First-principles data

Within PBEsol, Al3ScO6 [R-3] is found to have a static dielectric constant ε_0 of 34.8.
Within HSE06+D3, H6O2ICl [#160] (remark: doubtful: two programs disagree under rVV10) is found to have a c of 20.39 Å.